{"compound": "added hydrogen atom in amorphous TaN", "system": "in one cell, at the highest saddle of the easiest endless path, with nearby atoms N 1.31, Ta 1.90, Ta 2.38 Å away", "method": "DFT (r2SCAN)", "remark": "a learned potential made the glass", "imaginary vibrational frequency of H in the fixed host (lowest of three modes) [cm⁻¹]": 1288, "second-highest of the three vibrational frequencies of H in the frozen host [1/cm]": 736, "H vib. freq. (highest of 3, fixed host) [1/cm]": 1641}